First-principles data

| Compound | System | Method | Remark | Result |
|---|---|---|---|---|
| copper cluster (6 atoms) on SiO2 (α-cristobalite, (101) surface, 4.9 Si-H per nm²) | lowest heaped or upright form | r2SCAN+rVV10 | - | shortest Cu-Cu distance within the cluster 2.30 Å; shortest distance to a surface H atom 1.55 Å; net Bader charge on the cluster 0.06 e; net Hirshfeld spin moment on the cluster 0.0 μB; adhesion energy against the free cluster frozen in this shape (positive if bound) 2.37 eV |
| a 6-atom Cu cluster on Si(100)-(2×1), with one NH2 and one H on each dimer, and every NH2 on the same side of the row | lowest flat-lying form | r2SCAN+rVV10 | an atom lies within the surface; the flat form isn't level | shortest Cu-Cu distance within the cluster 2.30 Å; shortest distance to a surface H atom 1.74 Å; net Bader charge on the cluster 0.11 e; net Hirshfeld spin moment on the cluster 0.0 μB; adhesion energy against the free cluster frozen in this shape (positive if bound) 7.68 eV |
| a 2-atom Cu cluster on bare wurtzite ZnO(10-10) | lowest flat-lying form | r2SCAN+rVV10 | - | shortest Cu-Cu distance within the cluster 2.29 Å; shortest distance to a surface O atom 1.91 Å; net Bader charge on the cluster 0.30 e; net Hirshfeld spin moment on the cluster 0.0 μB; adhesion energy against the free cluster frozen in this shape (positive if bound) 3.13 eV |
| 3-atom Cu cluster on clean Ge(100), p(2×2) asymmetric-dimer reconstruction | lowest flat-lying form | r2SCAN+rVV10 | - | shortest Cu-Cu distance within the cluster 2.39 Å; shortest distance to a surface Ge atom 2.36 Å; net Bader charge on the cluster 0.29 e; net Hirshfeld spin moment on the cluster 0.0 μB; adhesion energy against the free cluster frozen in this shape (positive if bound) 6.00 eV |